Li2NbO3 (space group C2/m); hybrid DFT (HSE06); calculated bandgap energy: 1.64 eV
MnSnF6 (space group R-3); r2SCAN+U; calculated bandgap energy: 3.00 eV
MgTaRuIr (space group F$\bar{4}$3m); DFT (r2SCAN); calculated bandgap energy: 0.08 eV
Ti$_{3}$RhP$_{2}$ (space group P$\bar{4}$m2); DFT (r2SCAN); calculated bandgap energy: 0.00 eV
Ca$_{10}$(PO$_{4}$)$_{6}$Se (space group P$\bar{3}$); hybrid DFT (HSE06); calculated bandgap energy: 4.97 eV
Gd$_{3}$ONTe$_{2}$ (space group Pnma); hybrid DFT (HSE06); calculated bandgap energy: 1.69 eV
FrNa$_{2}$Bi (space group Pmmn); r2SCAN+rVV10; calculated bandgap energy: 0.15 eV
Cs$_{2}$MnSnO$_{4}$ (space group I$\bar{4}$); hybrid DFT (HSE06); calculated bandgap energy: 2.62 eV
Ba3In2(HPO3)6 (space group R-3); hybrid DFT (HSE06); calculated bandgap energy: 6.94 eV
spinel Yb$_{2}$MnS$_{4}$; hybrid DFT (HSE06); calculated bandgap energy: 1.73 eV
In$_{2}$PaCl$_{6}$ (space group P2$_{1}$/c); hybrid DFT (HSE06); calculated bandgap energy: 3.26 eV
CeCuSn (space group P6$_{3}$/mmc); hybrid DFT (HSE06); calculated bandgap energy: 0.00 eV
MgPtF$_{6}$ (space group R$\bar{3}$); hybrid DFT (HSE06); calculated bandgap energy: 4.73 eV
Pb$_{2}$OsF$_{8}$ (space group P$\bar{1}$); hybrid DFT (HSE06); calculated bandgap energy: 2.42 eV
PbIr$_{4}$S$_{8}$ (space group C2); hybrid DFT (HSE06); calculated bandgap energy: 0.52 eV
K2Sc2NpS6 (space group C2/m); hybrid DFT (HSE06); calculated bandgap energy: 2.92 eV
Ni$_{3}$Cr$_{2}$Ti(PO$_{4}$)$_{6}$ (space group R3); hybrid DFT (HSE06); calculated bandgap energy: 0.07 eV
Cu$_{10}$Te$_{4}$S$_{13}$ (space group Cm); hybrid DFT (HSE06); calculated bandgap energy: 1.25 eV
Sc$_{5}$ZrIr$_{6}$ (space group Immm); DFT (r2SCAN); calculated bandgap energy: 0.00 eV
Ba$_{3}$GaO (space group Pnma); hybrid DFT (HSE06); calculated bandgap energy: 0.00 eV
K$_{3}$Gd(C$_{2}$O$_{4}$)$_{3}$·3H$_{2}$O (space group P$\bar{1}$); hybrid DFT (HSE06); calculated bandgap energy: 4.91 eV
B3 Ga2 Li2 O9 Rb1 (space group P2/c, monoclinic); hybrid DFT (HSE06); calculated bandgap energy: 5.82 eV
C$_{7}$H$_{5}$BrO$_{2}$ (space group C2/c); hybrid DFT (HSE06); calculated bandgap energy: 4.13 eV
ZrPdCu$_{4}$ (space group F$\bar{4}$3m); DFT (r2SCAN); calculated bandgap energy: 0.00 eV